crystal  system  functional  remark  result
gas-phase reaction Sn(nPr)Cl3 → SnHCl3 + propene  -  r²SCAN-D4//PBE0-D3(BJ)  not checked against measurements  single-step barrier height in enthalpy at 298 K 268.3 kJ mol⁻¹
the gas-phase reaction CoHCl → Co + HCl  -  r²SCAN-D4//PBE0-D3(BJ)  not checked against measurements; the saddle lies below the separated products  single-step barrier height in enthalpy at 298 K 193.4 kJ mol⁻¹
the gas-phase reaction Hf(OiPr)4 + H2S → Hf(OiPr)3(SH) + iPrOH  -  r²SCAN-D4//PBE0-D3(BJ)  not checked against measurements; the saddle lies below the separated products; the barrier from the reactants' complex may be much higher  single-step enthalpy barrier at 298 K from separated reactants -5.1 kJ mol⁻¹
SiHCl3 + SiCl2 → SiHCl2SiCl3 (insertion, gas phase)  -  PW6B95-D3(BJ)//ωB97X-D3(BJ)  the same calculation in ωB97M-V missed its lab check on activation energies  enthalpy of activation at 298 K (singlet pathway, from separated reactants) 38.8 kJ mol⁻¹
gas-phase silylation Ru(C2H5)Cp(CO)2 + SiH4 → Ru(SiH3)Cp(CO)2 + C2H6  -  PBE0-D3(BJ)//ωB97X-D3(BJ)  not checked against measurements; part of the path wasn't followed, so the barrier may be higher  enthalpy of activation at 298 K (singlet pathway, from separated reactants) 137.9 kJ mol⁻¹
the gas-phase protolysis WF6 + HCl → WClF5 + HF  -  PW6B95-D3(BJ)//ωB97X-D3(BJ)  the same calculation in ωB97M-V missed its lab check on activation energies; part of the path wasn't followed, so the barrier may be higher  enthalpy of activation at 298 K (singlet pathway, from separated reactants) 102.2 kJ mol⁻¹
gas-phase reaction CoCp2 + HF → CoCpF + CpH  -  PBE0-D3(BJ)  not checked against measurements; a ground state's spin is unsure; the products need a change of spin; the barrier from the reactants' complex may be much higher  single-step enthalpy barrier at 298 K from separated reactants 78.4 kJ mol⁻¹; activation entropy at 298 K and 1 bar for a single step, relative to separated reactants -125 J/(mol K)
gas-phase reaction S(OiPr)2 → S(OH)(OiPr) + propene  -  r²SCAN-D4//PBE0-D3(BJ)  not checked against measurements  single-step barrier height in enthalpy at 298 K 181.4 kJ mol⁻¹
gas-phase reaction Ru(cyclo[CHCHCHCHN])(EtCp) + SiH(NH2)3 → RuH(EtCp) + Si(NH2)3(cyclo[NCHCHCHCH])  second reactant: a molecular model of a hydride on nitride; surface modeled: silicon nitride  PW6B95-D3(BJ)//ωB97X-D3(BJ)  not checked against measurements; the saddle lies below the separated products; another of the model's groups binds in the highest saddle, which may lie too low  enthalpy of activation at 298 K (singlet pathway, from separated reactants) 58.2 kJ mol⁻¹
gas-phase reaction Sc(MeCp)3 → Sc(cyclo[C(CH2)CHCHCHCH])(MeCp) + cyclo[C(CH3)CHCH2CHCH]  -  r²SCAN+rVV10//PBE0-D3(BJ)  the same calculation in ωB97M-V missed its lab check on main-group barriers; the saddle lies below the separated products; a bond opens before this saddle, over an unknown barrier  activation enthalpy of an individual reaction step at 298 K 150.7 kJ mol⁻¹
gas-phase reaction AlCl2(O2CH) → AlHCl2 + CO2  -  ωB97M(2)//PBE0-D3(BJ)  not checked against measurements  single-step barrier height in enthalpy at 298 K 188.1 kJ mol⁻¹
gas-phase reaction SeF2 + NH3 → SeF(NH2) + HF  -  PBE0-D3(BJ)  not checked against measurements; the barrier from the reactants' complex may be much higher  single-step enthalpy barrier at 298 K from separated reactants 79.5 kJ mol⁻¹; activation entropy at 298 K and 1 bar for a single step, relative to separated reactants -151 J/(mol K)
gas-phase reaction InEt2(hmds) + H2O → InEt(hmds)(OH) + C2H6  hmds: bis(trimethylsilyl)amido  ωB97M-V//PBE0-D3(BJ)  not checked against measurements; the barrier from the reactants' complex may be much higher  single-step enthalpy barrier at 298 K from separated reactants 53.3 kJ mol⁻¹; apparent Gibbs free energy barrier of the single step at 298 K and 1 bar, relative to infinitely separated reactants 102 kJ mol⁻¹; apparent Gibbs free energy barrier of the single step at 500 K and 1 bar, relative to infinitely separated reactants 134 kJ mol⁻¹; apparent Gibbs free energy barrier of the single step at 700 K and 1 bar, relative to infinitely separated reactants 166 kJ mol⁻¹
gas-phase reaction AsF3 + NH3 → AsF2(NH2) + HF  -  ωB97M(2)//PBE0-D3(BJ)  not checked against measurements; the barrier from the reactants' complex may be much higher  single-step enthalpy barrier at 298 K from separated reactants 59.9 kJ mol⁻¹
the gas-phase reaction MoOF3 + SiH4 → Mo(O)HF2 + SiH3F  -  r²SCAN-D4//PBE0-D3(BJ)  not checked against measurements  single-step enthalpy barrier at 298 K from separated reactants 13.0 kJ mol⁻¹
the gas-phase reaction ZnI2 + HF → ZnFI + HI  -  ωB97M-V//PBE0-D3(BJ)  not checked against measurements; the saddle lies below the separated products; the barrier from the reactants' complex may be much higher  single-step enthalpy barrier at 298 K from separated reactants 61.5 kJ mol⁻¹; apparent Gibbs free energy barrier of the single step at 298 K and 1 bar, relative to infinitely separated reactants 95 kJ mol⁻¹; apparent Gibbs free energy barrier of the single step at 500 K and 1 bar, relative to infinitely separated reactants 118 kJ mol⁻¹; apparent Gibbs free energy barrier of the single step at 700 K and 1 bar, relative to infinitely separated reactants 140 kJ mol⁻¹